DFT results

Formula & Space group & Theory & Remark & Energy of formation [eV per atom] \\
\hline
LiCa$_2$NS & P4/mmm & r²SCAN & - & -1.43 \\
Ge5S4Te & C2/m & HSE06 & - & -0.09 \\
In$_3$Ga$_2$AlP$_6$ & P$\bar{4}$m2 & TPSS & doubtful: it includes the strain energy of another functional's geometry & -0.32 \\
Cs$_4$Ag$_2$PAs & Amm2 & r²SCAN & - & -0.45 \\
Zr$_2$AgAl$_3$ & R$\bar{3}$m & r2SCAN+SOC & - & -0.50 \\
ordered Ga$_{0.5}$Al$_{0.5}$P & P2$_1$/m & PBEsol & - & -0.30 \\
BaInBO$_3$F$_2$ & P6$_3$/m & PBEsol & - & -2.71 \\
ordered In$_{0.6}$Ga$_{0.4}$Sb & I$\bar{4}$m2 & PBEsol & - & -0.08 \\
Y$_2$SeS$_2$ & C2/c & LDA & - & -2.15 \\
WSi5C6 & C222 & r2SCAN+SOC & - & 0.03 \\
CdMg$_3$SeTe$_3$ & P3m1 & HSE06 & - & -1.00 \\
HfSnS$_3$Te & P3m1 & r2SCAN+rVV10 & - & -1.05 \\